Simulation summary

Calculations on a N substitutional on Sn in Ba$_2$Sn in Pnma, No. 62 with r²SCAN with HSE06 band edges yield a transition level ε(1+/0) measured from the VBM of 0.23 eV and a donor ionization energy (1+/0) of 0.14 eV.
With r²SCAN with HSE06 band edges, we obtain for a Zn-site vacancy in Mg$_3$ZnO$_4$ in Pm$\bar{3}$m, No. 221 (remark: further charges may be stable) a transition level ε(1−/2−) measured from the VBM of 0.98 eV and a transition level ε(1−/2−) measured down from the CBM of 3.22 eV.
Calculations on an Al substitutional on Zn paired with a N substitutional on Te in cubic zinc telluride with r2SCAN meta-GGA (remark: at or just beyond a band edge in HSE06) yield an acceptor ionization energy (0/1−) of 1.86 eV.
With r²SCAN+rVV10 with HSE06 band edges, we obtain for a Bi-site vacancy in AgBiP$_2$S$_6$ in P$\bar{1}$, No. 2 (remark: further charges may be stable) a transition level ε(1+/1−) measured from the VBM of 0.46 eV, a transition level ε(1+/1−) measured down from the CBM of 1.45 eV, a transition level ε(2−/3−) measured from the VBM of 0.78 eV and a transition level ε(2−/3−) measured down from the CBM of 1.13 eV.
With r²SCAN with HSE06 band edges, we obtain for a Sr-site vacancy in Sr$_2$Zr$_3$O$_8$ in C2/m, No. 12 a transition level ε(1−/2−) measured from the VBM of 1.54 eV and a transition level ε(1−/2−) measured down from the CBM of 3.97 eV.
Calculations on interstitial O in pyrite-type SnO2 in Pa-3 with DD-RSH-CAM yield a transition level ε(2+/1+) measured from the VBM of 1.38 eV, a transition level ε(2+/1+) measured down from the CBM of 2.04 eV, a transition level ε(1+/0) measured from the VBM of 1.88 eV and a donor ionization energy (1+/0) of 1.54 eV.
Calculations on a Sr substitutional on La paired with a La-site vacancy in hexagonal lanthanum oxide with HSE06 hybrid DFT (remark: Sr_La–v_La(+1) can rearrange into a lower defect; the host may rearrange around Sr_La–v_La(+1); a lower state of Sr_La–v_La(+1) may be missing; the host may rearrange around Sr_La–v_La(0)) yield a transition level ε(1+/0) measured from the VBM of 0.73 eV and a donor ionization energy (1+/0) of 4.58 eV.
Calculations on Cl on O's site in Bi12TiO20 in I23 (site 8c at 0.19 0.19 0.19) with HSE06 hybrid DFT (remark: further charges may be stable) yield a transition level ε(1+/1−) measured from the VBM of 3.43 eV and a transition level ε(1+/1−) measured down from the CBM of 0.10 eV.
With r²SCAN with HSE06 band edges, we obtain for an O-site vacancy in BaMoO$_3$(SeO$_3$) in P2$_1$/c, No. 14 (atomic position 4e: 0.11, 0.61, 0.0) (remark: further charges may be stable; From another starting structure this defect rearranged the whole cell, so a lower form exists, its energies are upper limits, and its levels may be wrong) a transition level ε(2+/1+) measured from the VBM of 1.84 eV, a transition level ε(2+/1+) measured down from the CBM of 2.58 eV, a transition level ε(1+/0) measured from the VBM of 2.45 eV and a donor ionization energy (1+/0) of 1.97 eV.
With HSE06 hybrid DFT, we obtain for a H interstitial defect in BaHf(BO$_3$)$_2$ in R$\bar{3}$c, No. 167 a transition level ε(1+/1−) measured from the VBM of 3.61 eV and a transition level ε(1+/1−) measured down from the CBM of 2.98 eV.
Calculations on a N substitutional on S in chalcostibite copper antimony disulfide in Pnma, No. 62 (direct coordinates 0.12 0.25 0.32, Wyckoff symbol 4c) with HSE06 hybrid DFT yield an acceptor ionization energy (0/1−) of 0.15 eV and a transition level ε(0/1−) measured down from the CBM of 1.47 eV.
With HSE06 hybrid DFT, we obtain for a Bi-site vacancy in Ca$_2$Bi$_2$O$_5$ in P2$_1$/c, No. 14 (remark: By its imaginary polar vibration the perfect crystal would distort at 0 K, and these numbers are for the undistorted form) a transition level ε(1−/3−) measured from the VBM of 1.03 eV and a transition level ε(1−/3−) measured down from the CBM of 1.86 eV.
Calculations on Nb vacancy in Nb3TeI7 in P3m1 with HSE06 hybrid DFT (remark: further charges may be stable) yield an acceptor ionization energy (0/1−) of 0.60 eV and a transition level ε(0/1−) measured down from the CBM of 0.57 eV.
Calculations on an Al-site vacancy in chalcopyrite silver aluminum sulfide in I$\bar{4}$2d, No. 122 with HSE06 hybrid DFT yield a transition level ε(2+/1+) measured from the VBM of 0.20 eV, a transition level ε(2+/1+) measured down from the CBM of 2.96 eV, a transition level ε(1+/0) measured from the VBM of 1.10 eV, a donor ionization energy (1+/0) of 2.05 eV, a transition level ε(0/2−) measured from the VBM of 1.51 eV and a transition level ε(0/2−) measured down from the CBM of 1.65 eV.
With HSE06 hybrid DFT, we obtain for a Sb substitutional on Sn in tetragonal strontium stannate in I4/mcm, No. 140 a transition level ε(1+/0) measured from the VBM of 3.47 eV and a donor ionization energy (1+/0) of 0.01 eV.
With HSE06 hybrid DFT, we obtain for a N substitutional on Te in AgCuAl$_2$Te$_4$ in I$\bar{4}$2m, No. 121 an acceptor ionization energy (0/1−) of 0.07 eV and a transition level ε(0/1−) measured down from the CBM of 1.42 eV.